Simulation summary

Compound & Space group & Case & Method & Theoretical lowest direct bandgap [eV] \\
\hline
B5N2P2As & I-4m2 & at 5 GPa & BEEF-vdW & 0.392 \\
ordered Ga$_{0.5}$Al$_{0.5}$As & P3m1, trigonal & +1% (0001) biaxial strain & TASK & 1.625 \\